When an O atom in an interstitial position near the boundary between orthorhombic HfO₂(100) and amorphous SiO₂ (0.1 Å into the orthorhombic HfO2 from interface 1, bonded to 4 Hf at charge +1, bonded to 3 Hf at charge -2) is calculated with HISS (remark: one site in one model; the defect moves or rebonds away from this site; its depth differs with its charge; the same calculation in HSE06 missed its lab check), the position of the 0/-2 level above the valence-band top of orthorhombic HfO₂ is 3.26 eV.